With r²SCAN+rVV10, we obtain for trigonal Cs2 Ho1 Lu1 S4 (space group P-3m1) a mh (∥ ab) of 0.73 m0 and a hole effective mass along the c axis of 18 m0.